YMgPd₂In₄ (space group Amm2) / DFT (r2SCAN) / Re(ε) at 633 nm: -4.1 / ε″(633 nm): 20